Simulation summary

LaPdIn [P31m] by r²SCAN => a-axis lattice constant 7.701 Å, c 4.237 Å
As1 Cu3 S4 [P-43m, No. 215], Ga substitutional on Cu, 1 in 12 by r²SCAN+SOC => electronic density of states near the Fermi level (within about 0.4 eV) 0.343 states/eV per atom
Ir1 Pd1 Sr4 [C2/c, No. 15] by HSE => calculated band-gap energy 0.0 eV
Ni5 V1 [C2/m, No. 12], (110) surface, 12.5 Å film by r²SCAN => specific surface energy 2.8 J/m2
Br3 Ca1 In1 [Cmcm, No. 63], (010) surface, 13.8 Å film by optB86b-vdW => calculated direct band gap 3.216 eV
Pd1 Pt1 Se2 Te2 [Pc, No. 7], (010) surface, 19.6 Å film by r²SCAN => specific surface energy 0.3 J/m2
Ir1 O12 Y6 [R-3, No. 148], Hf substitutional on Y, 1 in 12 by GGA-PBEsol => total spin moment ms of the cell 5 μ_B, maximum spin magnetic moment on a single atom 1.023 μ_B
Al2 Ru1 [I4/mmm, No. 139], As substitutional on Al, 1 in 18 by MACE-MPA-0+D3(BJ) (machine-learned potential) => substitutional energy 1.1 eV